DFT results

With r²SCAN+rVV10, we obtain for SnLa<sub>2</sub>O<sub>5</sub> in P2<sub>1</sub>/c a formation energy per atom of -3.12 eV per atom.
Experiment gives TeO3 (R-3c) a formation enthalpy of -352 kJ/mol. Calculations on beta-TeO<sub>3</sub> with r²SCAN yield a formation energy per atom of -0.93 eV per atom.